Simulation summary

Calculations on Mg₃Pt₃Zn₂ (space group Immm, orthorhombic) with PBEsol yield a calculated band gap of 0.0 eV.
With PBEsol, we obtain for MgScAlHfO6 (space group R3) a formation energy of -3.3 eV/atom.